DFT results

Si dangling bond (backed by three Si) with P in place of the Si near the interface of SiO2 on Si0.75Ge0.25(001) strained to Si, 0.8 Å into the Si0.75Ge0.25 from interface 2 by HSE06 (remark: one site in one model; shallow levels aren't counted) => charge state stable throughout the band gap of Si0.75Ge0.25 0.00 e
N on Si's site with added H near the interface of pseudomorphic Si0.75Ge0.25 on Si(001), 3.1 Å into the Si0.75Ge0.25 from interface 1 by HSE06 (remark: one site in one model; shallow levels aren't counted) => charge state stable throughout the band gap of Si0.75Ge0.25 0.00 e